Computed values

According to DFT (r2SCAN), the (110) surface of Sc2RuRh (space group Fm-3m) has a r²SCAN adsorption energy of C of 1.15 eV, an adsorption energy of CH3 calculated with the r²SCAN functional of -0.28 eV and a ΔE(C*) − ΔE(CH3*) computed with r2SCAN of 1.43 eV. At the DFT (r2SCAN) level, quaternary Heusler AlCoFeV(110) surface shows a r²SCAN adsorption energy of C of 1.245 eV, an adsorption energy of CH3 calculated with the r²SCAN functional of -0.06 eV and a ΔE(C*) − ΔE(CH3*) computed with r2SCAN of 1.31 eV. At the DFT (r2SCAN) level, CaBe2Ge2-type Ni2LaAs2(100) surface (slab: large) shows a r²SCAN adsorption energy of C of 2.86 eV, a r²SCAN adsorption energy of O of -1.53 eV and a carbon adsorption energy minus oxygen adsorption energy with the r2SCAN meta-GGA functional of 4.39 eV. At the DFT (r2SCAN) level, the (010) surface of MoAl2 (space group Cmcm) (slab: large) shows a r²SCAN adsorption energy of C of 2.14 eV, a r²SCAN adsorption energy of O of -0.65 eV and a carbon adsorption energy minus oxygen adsorption energy with the r2SCAN meta-GGA functional of 2.79 eV. According to DFT (r2SCAN), PbGa3Co4(0001) surface (space group R-3m) has a r²SCAN adsorption energy of C of 2.064 eV, an adsorption energy of CH3 calculated with the r²SCAN functional of 0.92 eV and a ΔE(C*) − ΔE(CH3*) computed with r2SCAN of 1.15 eV. According to DFT (r2SCAN), Pd5S2(100) surface (space group C2/c) has a r²SCAN adsorption energy of C of 2.63 eV, an adsorption energy of CH3 calculated with the r²SCAN functional of 0.98 eV and a ΔE(C*) − ΔE(CH3*) computed with r2SCAN of 1.65 eV. According to DFT (r2SCAN), Rh5Y (space group P6/mmm) has a r²SCAN adsorption energy of C of 1.05 eV and a carbon adsorption energy minus oxygen adsorption energy with the r2SCAN meta-GGA functional of 2.29 eV. At the DFT (r2SCAN) level, L21 MnCo2Ge(110) surface shows a r²SCAN adsorption energy of C of 1.687 eV, an adsorption energy of CH3 calculated with the r²SCAN functional of 0.21 eV and a ΔE(C*) − ΔE(CH3*) computed with r2SCAN of 1.48 eV. According to DFT (r2SCAN), Ga3Pd2La(10-10) surface (space group P6/mmm) has a r²SCAN adsorption energy of C of 2.694 eV, an adsorption energy of CH3 calculated with the r²SCAN functional of 0.43 eV and a ΔE(C*) − ΔE(CH3*) computed with r2SCAN of 2.26 eV. According to DFT (r2SCAN), Pd4RbS2(210) surface (space group P42/mnm) (slab: large) has a r²SCAN adsorption energy of C of 1.87 eV, an adsorption energy of CH3 calculated with the r²SCAN functional of 0.71 eV and a ΔE(C*) − ΔE(CH3*) computed with r2SCAN of 1.16 eV. At the DFT (r2SCAN) level, β-AlCo(110) surface (slab: large) shows a r²SCAN adsorption energy of C of 2.00 eV, a r²SCAN adsorption energy of O of -0.87 eV and a carbon adsorption energy minus oxygen adsorption energy with the r2SCAN meta-GGA functional of 2.866 eV. According to DFT (r2SCAN), Be2PtRh(110) surface (space group Fm-3m) has a r²SCAN adsorption energy of C of 2.263 eV, an adsorption energy of CH3 calculated with the r²SCAN functional of 0.58 eV and a ΔE(C*) − ΔE(CH3*) computed with r2SCAN of 1.68 eV. According to DFT (r2SCAN), MnFe2Si(110) surface (space group Fm-3m) (slab: large) has a r²SCAN adsorption energy of C of 1.38 eV, a r²SCAN adsorption energy of O of -1.56 eV and a carbon adsorption energy minus oxygen adsorption energy with the r2SCAN meta-GGA functional of 2.94 eV. According to DFT (r2SCAN), the (112) surface of Mn2CoGe (space group Imm2) has a r²SCAN adsorption energy of C of 2.484 eV, an adsorption energy of CH3 calculated with the r²SCAN functional of 0.23 eV and a ΔE(C*) − ΔE(CH3*) computed with r2SCAN of 2.25 eV. According to DFT (r2SCAN), the (11-22) surface of DyIr6B4 (space group P6/mmm) (slab: large) has a r²SCAN adsorption energy of C of 1.49 eV, a r²SCAN adsorption energy of O of -1.21 eV and a carbon adsorption energy minus oxygen adsorption energy with the r2SCAN meta-GGA functional of 2.696 eV. According to DFT (r2SCAN), CsCl-type NiSi (remark: +3.26 eV on another face) has a r²SCAN adsorption energy of C of 3.55 eV. At the DFT (r2SCAN) level, Fe4NbTi(11-20) surface (space group P-3m1) (slab: large) shows a r²SCAN adsorption energy of C of 0.71 eV, a r²SCAN adsorption energy of O of -2.71 eV and a carbon adsorption energy minus oxygen adsorption energy with the r2SCAN meta-GGA functional of 3.419 eV. At the DFT (r2SCAN) level, NiCo(0001) surface (space group R-3m) shows a r²SCAN adsorption energy of C of 2.291 eV, an adsorption energy of CH3 calculated with the r²SCAN functional of 0.30 eV and a ΔE(C*) − ΔE(CH3*) computed with r2SCAN of 1.99 eV. According to DFT (r2SCAN), RhNi2B(010) surface (space group Pnma) (slab: large) has a r²SCAN adsorption energy of C of 2.02 eV, a r²SCAN adsorption energy of O of -0.93 eV and a carbon adsorption energy minus oxygen adsorption energy with the r2SCAN meta-GGA functional of 2.948 eV. At the DFT (r2SCAN) level, Pd2CeAs2(103) surface (space group I4/mmm) shows a r²SCAN adsorption energy of C of 3.308 eV, an adsorption energy of CH3 calculated with the r²SCAN functional of 0.87 eV and a ΔE(C*) − ΔE(CH3*) computed with r2SCAN of 2.44 eV. At the DFT (r2SCAN) level, the (110) surface of CoBe (space group Pm-3m) (slab: large) shows a r²SCAN adsorption energy of C of 1.38 eV. At the DFT (r2SCAN) level, GaFeMn4(100) surface (space group Cmmm) (slab: large) shows a r²SCAN adsorption energy of C of 1.05 eV, a r²SCAN adsorption energy of O of -1.64 eV and a carbon adsorption energy minus oxygen adsorption energy with the r2SCAN meta-GGA functional of 2.69 eV. At the DFT (r2SCAN) level, C15 Mo2Hf shows a r²SCAN adsorption energy of C of 0.21 eV. According to DFT (r2SCAN), CoS2(100) surface (space group Pa-3) (slab: large) has a r²SCAN adsorption energy of C of 3.438 eV, an adsorption energy of CH3 calculated with the r²SCAN functional of 0.97 eV and a ΔE(C*) − ΔE(CH3*) computed with r2SCAN of 2.47 eV. At the DFT (r2SCAN) level, Ni5CaSi3 (space group Cmcm) (remark: +2.25 eV on another face) shows a r²SCAN adsorption energy of C of 2.02 eV. At the DFT (r2SCAN) level, the (110) surface of Pt2HfSi (space group Pnma) (slab: large) shows a r²SCAN adsorption energy of C of 2.73 eV, a r²SCAN adsorption energy of O of -1.15 eV and a carbon adsorption energy minus oxygen adsorption energy with the r2SCAN meta-GGA functional of 3.877 eV. According to DFT (r2SCAN), TaHfC2(10-14) surface (space group R-3m) (slab: large) has a r²SCAN adsorption energy of C of 3.22 eV, a r²SCAN adsorption energy of F of -1.47 eV and a carbon adsorption energy minus fluorine adsorption energy with the r2SCAN meta-GGA functional of 4.68 eV. At the DFT (r2SCAN) level, CuPt7(111) surface (space group Fm-3m) shows a r²SCAN adsorption energy of C of 1.414 eV, an adsorption energy of CH3 calculated with the r²SCAN functional of 0.26 eV and a ΔE(C*) − ΔE(CH3*) computed with r2SCAN of 1.15 eV. At the DFT (r2SCAN) level, Cu7Pt2(001) surface (space group Cmcm) shows a r²SCAN adsorption energy of C of 3.154 eV, an adsorption energy of CH3 calculated with the r²SCAN functional of 0.70 eV and a ΔE(C*) − ΔE(CH3*) computed with r2SCAN of 2.45 eV. According to DFT (r2SCAN), RhSb2(010) surface (space group P21/c) (slab: large) has a r²SCAN adsorption energy of C of 3.81 eV, a r²SCAN adsorption energy of O of 0.80 eV and a carbon adsorption energy minus oxygen adsorption energy with the r2SCAN meta-GGA functional of 3.01 eV. At the DFT (r2SCAN) level, FeMn3(112) surface (space group Immm) (slab: large) shows a r²SCAN adsorption energy of C of 1.89 eV, a r²SCAN adsorption energy of O of -1.40 eV and a carbon adsorption energy minus oxygen adsorption energy with the r2SCAN meta-GGA functional of 3.29 eV.